Simulation summary

A Ga atom (neighbours O at 1.81, 1.84 and 1.94 Å; H at 1.54 Å; nearest metal In at 2.94 Å; 1.54 Å from the defect) at an O vacancy holding one H (charge -1; as H on metal; the missing O was bonded to 2 In and 1 Ga; nearest metals In at 1.8 Å, Ga at 2.1 Å, In at 2.4 Å, In at 3.5 Å and Ga at 3.5 Å) in a-InGaZnO4 cooled at a rate of 270 × 10¹² K/s was studied in r2SCAN ΔSCF (remark: not checked against measurements; a learned potential made the glass; it may ionize in a larger cell; metals trap two of the electrons, and in HSE06 such forms are almost never as stable as charge +1; without the cell's charged background, about 0.2 eV higher per unit of positive charge), where its core-level Ga 2p binding-energy shift (relative to its element's mean in the defect-free film) equals -0.34 eV.